Simulation summary

With DFT-PBEsol, we obtain for W3Ta4ZrC8 [R3m, no. 160] (-1.6% (0001) biaxial strain) a strain normal to the (0001) plane of 1.472 %.
With EAM (force field), we obtain for WTi [Cmmm, no. 65] (uniaxial strain ∥ [010]: -1.5%) (remark: without LO-TO splitting) a highest zone-center phonon of 285 cm-1.
Calculations on Ta2TiVC4 [C2/m] (-1.2% uniaxial strain along [010]) with PET-OMAD-S (machine-learned potential) yield an energy relative to the unstrained cell of 1.925 meV/atom and a uniaxial stress, positive in tension of -4.893 GPa.
With HSEsol, we obtain for BePb2S2Se [P3m1, no. 156] a calculated smallest direct gap of 1.482 eV.